First-principles data

Compound & Space group & System & Functional & Remark & Result & observed \\
\hline
tetragonal Ba$_2$LaAlO$_5$ (101) & I4/mcm, tetragonal & - & r²SCAN & - & ionization potential 4.42 eV & - \\
NaSrB2S4 & I4/mcm & (112) surface & r²SCAN & perhaps lowered by a distortion & surface energy per unit area 0.01 J/m² & - \\
AcB6 & Pm-3m & - & PBEsol & - & V/N 10.4 A^3/atom & - \\
α-V2O5 & Pmmn & - & GW (G0W0@r2SCAN) & - & calculated energy gap 3.55 eV & band gap 2.34 eV \\
byströmite (magnesium antimonate) & - & (101) face & r²SCAN & - & ionization potential 7.58 eV & - \\
Cu3Ga3Si5P8S4 & I-4 & carriers: holes & HSE06 & - & m$_h$* in the lightest direction (HSE06) 0.54 m₀; HSE06-calculated hole mass m$_h$ along the highest-mass direction 1.16 m₀; assured valence-band density of states effective mass at the HSE06 level 1.35 m₀; valence band complexity factor N$_v$*K* from HSE06 2.9; assured HSE06 complexity factor for holes 2.9; smallest HSE06 direct gap between the top two valence bands near the band edge 0.02 eV & - \\
rhombohedral Ca$_2$Ta$_8$C$_9$ & R$\bar{3}$m, rhombohedral & - & revTPSS & - & calculated energy gap 0.00 eV & - \\
tetragonal TiAl$_2$Ge & P4$_2$/mmc, tetragonal & - & r²SCAN & - & net spin moment 0.00 Bohr magnetons per atom & - \\